First-principles data

Calculations on an adlayer of acac on Mo(321) (1.11 nm² cell, acac: acetylacetonate) with RPBE//rev-vdW-DF2 (remark: not checked against measurements) yield an average formation energy per adsorbate at a coverage of 0.9 nm⁻², relative to gas-phase CH4, H2O and H2 of 4.38 eV, an average formation energy per adsorbate at a coverage of 1.8 nm⁻², relative to gas-phase CH4, H2O and H2 of 4.08 eV, an average formation energy per adsorbate at a coverage of 2.7 nm⁻², relative to gas-phase CH4, H2O and H2 of 4.61 eV and an average formation energy per adsorbate at a coverage of 3.6 nm⁻², relative to gas-phase CH4, H2O and H2 of 5.25 eV.

With r2SCAN+rVV10//rev-vdW-DF2, we obtain for an adlayer of acac on Ir(111) (1.03 nm² cell, acac: acetylacetonate) (remark: not checked against measurements) an average formation energy per adsorbate at a coverage of 1.0 nm⁻², relative to gas-phase CH4, H2O and H2 of 4.54 eV, an average formation energy per adsorbate at a coverage of 1.9 nm⁻², relative to gas-phase CH4, H2O and H2 of 4.49 eV, an average formation energy per adsorbate at a coverage of 2.9 nm⁻², relative to gas-phase CH4, H2O and H2 of 4.78 eV and an average formation energy per adsorbate at a coverage of 3.9 nm⁻², relative to gas-phase CH4, H2O and H2 of 4.90 eV.

With rev-vdW-DF2, we obtain for an adlayer of atomic Si on Si-terminated hexagonal MoSi2(10-11) (1.07 nm² cell) (remark: not checked against measurements) an average formation energy per adsorbate at a coverage of 15.0 nm⁻², relative to gas-phase SiH4 and H2 of -0.09 eV.

With r2SCAN+rVV10//rev-vdW-DF2, we obtain for an adlayer of atomic B on W(110) (1.14 nm² cell) (remark: lies above a mixture of thinner and denser layers in rev-vdW-DF2) an average formation energy per adsorbate at a coverage of 2.6 nm⁻², relative to gas-phase BH3 and H2 of -1.58 eV, an average formation energy per adsorbate at a coverage of 10.5 nm⁻², relative to gas-phase BH3 and H2 of -1.58 eV, an average formation energy per adsorbate at a coverage of 14.1 nm⁻², relative to gas-phase BH3 and H2 of -1.52 eV and an average formation energy per adsorbate at a coverage of 22.0 nm⁻², relative to gas-phase BH3 and H2 of -1.46 eV.

Calculations on an adlayer of atomic C on Co/Si-terminated CoSi2(110) (1.21 nm² cell) with r2SCAN+rVV10//rev-vdW-DF2 (remark: not checked against measurements; the surface itself rearranges; at best metastable in rev-vdW-DF2) yield an average formation energy per adsorbate at a coverage of 9.1 nm⁻², relative to gas-phase CH4 and H2 of 2.66 eV.

Calculations on CN adlayer on Al-terminated RuAl(100) (1.07 nm² cell) with RPBE//rev-vdW-DF2 (remark: not checked against measurements; at best metastable in rev-vdW-DF2; may be far too high, as forms that rebuild the surface were set aside) yield an average formation energy per adsorbate at a coverage of 14.9 nm⁻², relative to gas-phase CH4, NH3 and H2 of 3.82 eV.

Calculations on an adlayer of CH3O on Rh(111) (1.01 nm² cell) with rev-vdW-DF2 yield an average formation energy per adsorbate at a coverage of 7.9 nm⁻², relative to gas-phase CH4, H2O and H2 of 1.06 eV, an average formation energy per adsorbate at a coverage of 8.9 nm⁻², relative to gas-phase CH4, H2O and H2 of 1.20 eV and an average formation energy per adsorbate at a coverage of 9.9 nm⁻², relative to gas-phase CH4, H2O and H2 of 1.39 eV.

Calculations on CH3C adlayer on Si-terminated TiSi2 (C54) (111) (1.36 nm² cell) with RPBE//rev-vdW-DF2 (remark: not checked against measurements) yield an average formation energy per adsorbate at a coverage of 0.7 nm⁻², relative to gas-phase CH4 and H2 of 2.60 eV, an average formation energy per adsorbate at a coverage of 2.9 nm⁻², relative to gas-phase CH4 and H2 of 2.58 eV, an average formation energy per adsorbate at a coverage of 4.4 nm⁻², relative to gas-phase CH4 and H2 of 2.56 eV and an average formation energy per adsorbate at a coverage of 8.8 nm⁻², relative to gas-phase CH4 and H2 of 2.99 eV.

With RPBE//rev-vdW-DF2, we obtain for an adlayer of Cp on Si-terminated IrSi(011) (axes b < a < c) (1.57 nm² cell) (remark: not checked against measurements; at best metastable in rev-vdW-DF2; a forced packing, past saturation) an average formation energy per adsorbate at a coverage of 5.7 nm⁻², relative to gas-phase CH4 and H2 of 8.01 eV.

With optB88-vdW//rev-vdW-DF2, we obtain for an adlayer of acac on Ru(10-11) (1.59 nm² cell, acac: acetylacetonate) (remark: not checked against measurements; a forced packing, past saturation) an average formation energy per adsorbate at a coverage of 4.4 nm⁻², relative to gas-phase CH4, H2O and H2 of 4.34 eV.

Calculations on atomic phosphorus adsorbed as a layer on Cu(111) (0.9 nm² cell) with rev-vdW-DF2 yield an average formation energy per adsorbate at a coverage of 1.1 nm⁻², relative to gas-phase PH3 and H2 of -0.48 eV, an average formation energy per adsorbate at a coverage of 4.4 nm⁻², relative to gas-phase PH3 and H2 of -0.67 eV, an average formation energy per adsorbate at a coverage of 6.7 nm⁻², relative to gas-phase PH3 and H2 of -0.67 eV, an average formation energy per adsorbate at a coverage of 8.9 nm⁻², relative to gas-phase PH3 and H2 of -0.66 eV, an average formation energy per adsorbate at a coverage of 11.1 nm⁻², relative to gas-phase PH3 and H2 of -0.61 eV and an average formation energy per adsorbate at a coverage of 13.3 nm⁻², relative to gas-phase PH3 and H2 of -0.58 eV.

With rev-vdW-DF2, we obtain for an adlayer of Al(CH3) on Al/Co-terminated CoAl(110) (0.91 nm² cell) (remark: not checked against measurements) an average formation energy per adsorbate at a coverage of 1.1 nm⁻², relative to bulk Al and gas-phase CH4 and H2 of -0.93 eV, an average formation energy per adsorbate at a coverage of 2.2 nm⁻², relative to bulk Al and gas-phase CH4 and H2 of -0.98 eV, an average formation energy per adsorbate at a coverage of 3.3 nm⁻², relative to bulk Al and gas-phase CH4 and H2 of -0.99 eV, an average formation energy per adsorbate at a coverage of 4.4 nm⁻², relative to bulk Al and gas-phase CH4 and H2 of -1.02 eV, an average formation energy per adsorbate at a coverage of 6.6 nm⁻², relative to bulk Al and gas-phase CH4 and H2 of -0.99 eV and an average formation energy per adsorbate at a coverage of 7.7 nm⁻², relative to bulk Al and gas-phase CH4 and H2 of -0.89 eV.

Calculations on an adlayer of atomic N on Ni/Si-terminated NiSi(111) (1.16 nm² cell) with rev-vdW-DF2 (remark: not checked against measurements) yield an average formation energy per adsorbed species at 0.9 per square nanometre, relative to N2 in the gas phase of -0.71 eV and an average formation energy per adsorbed species at 3.5 per square nanometre, relative to N2 in the gas phase of -0.69 eV.

With r2SCAN+rVV10//rev-vdW-DF2, we obtain for hydrogen adatom layer on the silicon-terminated (112) surface of the tetragonal polymorph of WSi2 (1.24 nm² cell) (remark: not checked against measurements; the surface itself rearranges; may be far too high, as forms that rebuild the surface were set aside) an average formation energy per adsorbed species at 23.3 per square nanometre, relative to H2 in the gas phase of -0.08 eV.

With r2SCAN+rVV10//rev-vdW-DF2, we obtain for O/RhSi(011) with Si termination (MnP-type, b < a < c setting) (1.58 nm² cell) (remark: not checked against measurements; the surface itself rearranges; at best metastable in rev-vdW-DF2; lies above a mixture of thinner and denser layers in rev-vdW-DF2; may be far too high, as forms that rebuild the surface were set aside) an average formation energy per adsorbed species at 12.6 per square nanometre, relative to O2 in the gas phase of -2.59 eV.

With rev-vdW-DF2, we obtain for the (110) facet of RhAl, Al/Rh-terminated, with adsorbed C2H5 (1.01 nm² cell) (remark: not checked against measurements; a forced packing, past saturation) an average formation energy per adsorbate at a coverage of 9.9 nm⁻², relative to gas-phase CH4 and H2 of 2.28 eV.

Calculations on adsorbed C atoms on the Ni-terminated δ-Ni2Si(100) facet (b < a < c setting) (1.05 nm² cell) with rev-vdW-DF2 (remark: not checked against measurements; the surface itself rearranges) yield an average formation energy per adsorbate at a coverage of 3.8 nm⁻², relative to gas-phase CH4 and H2 of 2.63 eV and an average formation energy per adsorbate at a coverage of 5.7 nm⁻², relative to gas-phase CH4 and H2 of 2.70 eV.

Calculations on NH adlayer on Si-terminated Mo3Si(110) (1.35 nm² cell) with rev-vdW-DF2 (remark: not checked against measurements) yield an average formation energy per adsorbate at a coverage of 0.7 nm⁻², relative to gas-phase NH3 and H2 of -0.38 eV, an average formation energy per adsorbate at a coverage of 3.0 nm⁻², relative to gas-phase NH3 and H2 of -0.44 eV, an average formation energy per adsorbate at a coverage of 5.9 nm⁻², relative to gas-phase NH3 and H2 of -0.45 eV and an average formation energy per adsorbate at a coverage of 8.9 nm⁻², relative to gas-phase NH3 and H2 of -0.36 eV.

With optB88-vdW//rev-vdW-DF2, we obtain for an adlayer of CH3C on Co(0001) (0.85 nm² cell) (remark: not checked against measurements) an average formation energy per adsorbate at a coverage of 9.4 nm⁻², relative to gas-phase CH4 and H2 of 1.52 eV and an average formation energy per adsorbate at a coverage of 10.6 nm⁻², relative to gas-phase CH4 and H2 of 1.74 eV.

Calculations on Cl adlayer on the Si-terminated NiSi2(111) surface (1.15 nm² cell) with RPBE//rev-vdW-DF2 (remark: not checked against measurements) yield an average formation energy per adsorbed species at 0.9 per square nanometre, relative to Cl2 in the gas phase of -1.92 eV, an average formation energy per adsorbed species at 3.5 per square nanometre, relative to Cl2 in the gas phase of -1.86 eV, an average formation energy per adsorbed species at 5.2 per square nanometre, relative to Cl2 in the gas phase of -1.76 eV and an average formation energy per adsorbed species at 7.8 per square nanometre, relative to Cl2 in the gas phase of -1.69 eV.

Calculations on θ-CuAl2(001) slab with Al termination and a CH3C adsorbate layer (1.46 nm² cell) with rev-vdW-DF2 (remark: not checked against measurements) yield an average formation energy per adsorbate at a coverage of 0.7 nm⁻², relative to gas-phase CH4 and H2 of 1.51 eV and an average formation energy per adsorbate at a coverage of 2.7 nm⁻², relative to gas-phase CH4 and H2 of 1.43 eV.

With r2SCAN+rVV10//rev-vdW-DF2, we obtain for CH3O-covered Si-terminated PtSi(011) (cell axes b < a < c) (1.58 nm² cell) (remark: not checked against measurements) an average formation energy per adsorbate at a coverage of 0.6 nm⁻², relative to gas-phase CH4, H2O and H2 of -0.58 eV, an average formation energy per adsorbate at a coverage of 2.5 nm⁻², relative to gas-phase CH4, H2O and H2 of -0.62 eV, an average formation energy per adsorbate at a coverage of 3.8 nm⁻², relative to gas-phase CH4, H2O and H2 of -0.62 eV and an average formation energy per adsorbate at a coverage of 5.1 nm⁻², relative to gas-phase CH4, H2O and H2 of -0.63 eV.

With r2SCAN+rVV10//rev-vdW-DF2, we obtain for the CHC* adlayer on Si-terminated ZrSi2(021) (cell axes c < a < b) (0.92 nm² cell) (remark: not checked against measurements; the surface itself rearranges; lies above a mixture of thinner and denser layers in rev-vdW-DF2) an average formation energy per adsorbate at a coverage of 7.6 nm⁻², relative to gas-phase CH4 and H2 of 3.43 eV, an average formation energy per adsorbate at a coverage of 8.7 nm⁻², relative to gas-phase CH4 and H2 of 3.53 eV and an average formation energy per adsorbate at a coverage of 10.9 nm⁻², relative to gas-phase CH4 and H2 of 3.71 eV.

With r2SCAN+rVV10//rev-vdW-DF2, we obtain for CH adlayer on Al-terminated Al3Ta(110) (1.4 nm² cell) (remark: not checked against measurements) an average formation energy per adsorbate at a coverage of 0.7 nm⁻², relative to gas-phase CH4 and H2 of 1.62 eV, an average formation energy per adsorbate at a coverage of 2.2 nm⁻², relative to gas-phase CH4 and H2 of 1.56 eV, an average formation energy per adsorbate at a coverage of 4.3 nm⁻², relative to gas-phase CH4 and H2 of 1.66 eV and an average formation energy per adsorbate at a coverage of 6.5 nm⁻², relative to gas-phase CH4 and H2 of 1.73 eV.